1. Tl$_4$GeSb$_2$Te (space group I$\bar{4}$2m): r²SCAN (remark: metallic, and in good metals electrons carry most of the heat; the lattice part leaves out scattering by electrons, so may be too high) lowest optical phonon at the zone centre (negative if imaginary) 20.12 cm⁻¹, mean lattice thermal conductivity at 300 K 1.917 W/(m K), lattice thermal conductivity across the c axis at 300 K 2.013 W/(m K), lattice thermal conductivity along the c axis at 300 K 1.725 W/(m K), mean lattice thermal conductivity at 300 K with a single isotope of each element 1.920 W/(m K)
2. Ga$_3$AlAsBi$_3$ (space group Pmm2): PET-OMat-S (machine-learned potential) (remark: metallic, and in good metals electrons carry most of the heat; the lattice part leaves out scattering by electrons, so may be too high) lowest optical phonon at the zone centre (negative if imaginary) 29.95 cm⁻¹, mean lattice thermal conductivity at 300 K 5.954 W/(m K), mean lattice thermal conductivity at 300 K with a single isotope of each element 5.970 W/(m K)